According to HSE06, Mn<sub>4</sub>SnC<sub>2</sub>As [P-6m2, #187] (remark: not the ground state) has a calculated band gap of 0.0 eV. According to HSE06+D3, N<sub>3</sub>Cl [Cmc2<sub>1</sub>, #36] (at p = 1 GPa) has a calculated band gap of 3.8 eV.